Calculated properties

crystal; symmetry; system; functional; remark; result
TaBr2 adsorbed on Al-terminated Al3Ta(110); -; -; optB88-vdW//rev-vdW-DF2; the same calculation in rev-vdW-DF2 missed its lab check; E_f [reference phases: Ta(s), HBr(g), H2(g)] -2.59 eV
monoclinic Al7BN8; Cm; In_Al, ordered alloy, Wyckoff position 4b, coordinated by 4 N at an average distance of 1.90 Å; HSE06 hybrid DFT; -; "nearest-neighbor In-N distance (charge state +3) 1.99 Å; magnitude of the In displacement from its lattice site for defect charge +3 0.47 Å; nearest-neighbor In-N distance (charge state +2) 2.00 Å; magnitude of the In displacement from its lattice site for defect charge +2 0.29 Å; nearest-neighbor In-N distance (charge state 0) 2.04 Å; magnitude of the In displacement from its lattice site for defect charge 0 0.03 Å"
monoclinic HfO2; P21/c; Ti on Hf's site, neutral; HSE06 hybrid DFT; -; "distance between Ti and its nearest O neighbour 1.87 Å; bond-stretching force constant k between Ti and its nearest O neighbor 8.0 eV/Å²; 2nd shortest Ti-O interatomic distance around Ti 1.92 Å; k_stretch(Ti–O) for the 2nd closest O atom to Ti 4.4 eV/Å²; d(Ti–O) for the 3rd nearest O atom 2.00 Å; k_stretch(Ti–O) for the 3rd nearest O 3.0 eV/Å²"
SiH2Br2 surface species on tetragonal MoSi2(110) with Mo and Si in the outermost layer; -; -; detailed balance with unit sticking on RPBE//rev-vdW-DF2; "the same calculation in rev-vdW-DF2 missed its lab check on binding energies; a pose with a barely broken bond is lower; some starts fell apart, so it may be short-lived"; "log10(k_des/s⁻¹) at 200 °C 7.3; log10(k_des/s⁻¹) at 300 °C 9.0; log10(k_des/s⁻¹) at 400 °C 10.1"
α-cristobalite SiO2(101) surface with 4.9 single silanol groups per nm²; -; reacted Hf(NEt2)4 (turned into C16H41HfN4 (with H from the slab, on O)), adsorption density 0.61 nm⁻²; r²SCAN on r²SCAN+rVV10 geometries; other products may be lower; adsorbate-induced vacuum level shift relative to the adsorbate-free surface -0.32 eV
the aqueous cleavage of the Si-O bond of Si(OH)2F-OSiH3 (a cluster model of SiO2) by H2O2 (keeping its O-O bond); -; 3 further explicit waters, etchant at 1 mol/L, associative path; DLPNO-CCSD(T)/CBS//B3LYP-D4 plus ωB97M-V/SMD solvation; "this method missed its lab check; in ωB97M-V/SMD it lies below a neighboring minimum, so is no barrier from that side"; activation free energy ΔG‡ from the isolated reactants to TS1 at 25 °C (H transfer with formation of the Si-O bond) 58.7 kJ/mol
amorphous organosilica (SiCOH) with a quarter of its siloxane linkages replaced by Si-CH2-Si (represented by Si32C16O48H32); -; one NO molecule, bottleneck of one cell, d(center–nearest atom) = 1.82 Å in the unperturbed host, guest–host d_min = 2.21 Å for O···H; r²SCAN on r²SCAN+rVV10 geometries; "not checked against measurements; the glass is a bond-switching model; the search can miss sites where the gas takes an electron or reacts"; "permeation energy barrier ΔE_perm (top of the easiest pathway through the glass, with the free gas as zero) 0.25 eV; diffusion barrier (highest point on the lowest-barrier path through the glass, relative to the lowest-energy site) 0.36 eV"
WC; P-6m2; Na on W's site, rich limits set by the pure elements or spontaneous vacancies, ignoring other compounds; PBEsol on r²SCAN geometries; "not checked against measurements; may not be converged with the cell's size"; "defect formation energy of dissolved Na, W-rich chemical potentials, bulk Na reference 6.70 eV; defect formation energy of dissolved Na, C-rich chemical potentials, bulk Na reference 6.21 eV"